First-principles data

compound; case; method; remark; result
the reaction SiH4* → SiH3* + H* on Si-terminated PtSi(011) (axes b < a < c) precovered with 6.3 Cl per nm²; 1.58 nm² cell; harmonic transition-state theory on RPBE//rev-vdW-DF2; the surface itself rearranges; "log10 of the site-normalized backward rate constant in s⁻¹ at unit coverages, 300 °C 8.4; log10 of the reactive sticking probability at 300 °C, assuming no blocking by the layer -13.3"
the reaction Al(hfac)I2* → AlI2* + hfac* on Al/Cu-terminated θ-CuAl2(101); hfac: hexafluoroacetylacetonate; harmonic transition-state theory on RPBE//rev-vdW-DF2; "the surface itself rearranges; DFT didn't follow the whole path"; log10 of the site-normalized backward rate constant in s⁻¹ at unit coverages, 300 °C 12.6
reaction HfCpCl3* + SiCl3* → HfCpCl2* + SiCl4* on Si-terminated HfSi(210) (axes b < c < a); -; harmonic transition-state theory on rev-vdW-DF2; "this method missed its lab check on barriers; a lower minimum than the products' lies just after the saddle"; log10 of the site-normalized backward rate constant in s⁻¹ at unit coverages, 300 °C 13.1
CH3CH2I(ads) → C2H5(ads) + I(ads) on acetylacetonate-covered Mo(110) (2.3 ligands/nm²); 1.75 nm² cell, acac: acetylacetonate; harmonic transition-state theory on RPBE//rev-vdW-DF2; "the layer rearranges into a higher form than its reference, and a lower one may exist; the layer has a lower arrangement that the search missed"; log10 of the site-normalized backward rate constant in s⁻¹ at unit coverages, 300 °C -8.0
the reaction Ni(CH3CH(CH3)NCHCHNC(CH3)CH3)(iPr-dad)* → Ni(iPr-dad)* + CH3CH(CH3)NCHCHNC(CH3)CH3* on Ni/Si-terminated NiSi(010) (axes b < a < c); iPr-dad: 1,4-diisopropyl-1,4-diazabutadiene; harmonic transition-state theory on optB88-vdW//rev-vdW-DF2; "the same calculation in rev-vdW-DF2 missed its lab check on barriers; the surface itself rearranges"; log10 of the site-normalized backward rate constant in s⁻¹ at unit coverages, 300 °C -6.2
Si2H6(ads) → SiH3SiH2(ads) + H(ads) on MoSi2(112) (tetragonal, Si termination, F precoverage 16.9 nm⁻²); in-plane cell area 1.24 nm²; harmonic transition-state theory on rev-vdW-DF2; "this method missed its lab check on clean surfaces' barriers; the surface itself rearranges; the layer rearranges into a higher form than its reference, and a lower one may exist; the layer has a lower arrangement that the search missed; may include a further rebuilding of the surface"; log10 of the site-normalized backward rate constant in s⁻¹ at unit coverages, 300 °C 7.7
Al(CH3)F2(a) → AlF2(a) + CH3(a) on the platinum (111) surface; -; harmonic transition-state theory on r2SCAN+rVV10//rev-vdW-DF2; the same calculation in rev-vdW-DF2 missed its lab check on barriers; "log10 of the site-normalized backward rate constant in s⁻¹ at unit coverages, 300 °C 8.3; reactive sticking coefficient at 300 °C (log10) 0.0"
CH3CH2I* → CH3CHI* + H* on Ir(111) precovered with 2.9 PF3/nm²; in-plane cell area 1.03 nm²; harmonic transition-state theory on RPBE//rev-vdW-DF2; "an adsorbed state may be short-lived; further bonds break past the saddle"; log10 of the site-normalized backward rate constant in s⁻¹ at unit coverages, 300 °C 7.3
dissociation of adsorbed Si2H6 into adsorbed SiH3SiH2 and H on O-precovered Ru(10-15) (8.9 O atoms per nm²); in-plane cell area 1.35 nm²; harmonic transition-state theory on optB88-vdW//rev-vdW-DF2; "the same calculation in rev-vdW-DF2 missed its lab check on clean surfaces' barriers; the layer rearranges into a higher form than its reference, and a lower one may exist; an adsorbate has partly split; an adsorbed state may be short-lived; the search may have missed a lower arrangement of the layer; the barrier may be too low, as DFT didn't follow the whole path"; log10 of the site-normalized backward rate constant in s⁻¹ at unit coverages, 300 °C 5.8
the reaction Si3H8* → SiH3SiHSiH3* + H* on Si-terminated tetragonal WSi2(112) precovered with 12.9 O per nm²; 1.24 nm² cell; harmonic transition-state theory on RPBE//rev-vdW-DF2; "the surface itself rearranges; may include a further rebuilding of the surface"; "log10 of the site-normalized backward rate constant in s⁻¹ at unit coverages, 300 °C -2.8; log10 of the reactive sticking probability at 300 °C, assuming no blocking by the layer -22.4"
the reaction SiH2I2* → SiHI2* + H* on Si-terminated C54-TiSi2(111) precovered with 4.4 CH3CH(CH3)O per nm²; 1.36 nm² cell; harmonic transition-state theory on r2SCAN+rVV10//rev-vdW-DF2; "the same calculation in rev-vdW-DF2 missed its lab check on clean surfaces' barriers; the surface itself rearranges; the layer rearranges into a higher form than its reference, and a lower one may exist; the layer has a lower arrangement that the search missed; counts from the reactant's rearranged layer; the top may be too high, as its layer is in a higher form than the reactant's; the search may have missed a lower arrangement of the layer"; log10 of the site-normalized backward rate constant in s⁻¹ at unit coverages, 300 °C -1.3
the reaction Mo(C6H6)2* → Mo(cyclo[CCHCHCHCHCH])(C6H6)* + H* on Mo/N-terminated β-Mo2N(001); -; harmonic transition-state theory on rev-vdW-DF2; "this method missed its lab check on barriers; an adsorbate's ring lies on the surface, and has nearly left its metal"; log10 of the site-normalized backward rate constant in s⁻¹ at unit coverages, 300 °C -15.4